First-principles data

layered hexagonal AlN co-doped with 4.17 cat% Be and 4.17 cat% Ti, held flat, stress-free, one quasi-random Al44Be2Ti2N48 cell | r2SCAN+rVV10 | effective coordination number of N 4.6 | mean bond length of N 1.940 Å
rock-salt AlN co-doped with 16.7 at.% Li and 16.7 at.% Ta (cation basis), stress-free, one quasi-random Al32Li8Ta8N48 cell | r2SCAN+rVV10 | effective coordination number of N 5.7 | mean bond length of N 2.054 Å
layered hexagonal AlN co-doped with 16.7 cat% Mg and 16.7 cat% Si, held flat, clamped to the wurtzite phase's (0001) plane at -3% biaxial strain, one quasi-random Al32Mg8Si8N48 cell | r2SCAN+rVV10 | effective coordination number of N 3.3 | mean bond length of N 1.769 Å